Calculated properties

According to r2SCAN+D3(BJ), the (010) surface of Y2RhSi2 (space group C2/m) (6.3 Å film) has an E$_{vac}$ − E$_F$ of 3.74 eV.
At the DFT-PBEsol level, MnSc$_6$As$_2$ (10-10) (space group P-62m) (thickness t = 12.5 Å) shows an E$_{vac}$ − E$_F$ of 3.05 eV.